crystal & space group & functional & energy of formation [eV per atom] \\
\hline
K$_3$NbO$_4$ & I-42m & r2SCAN & -2.39 \\
TaRh$_4$Al$_5$ & P4/mmm & r2SCAN & -0.99 \\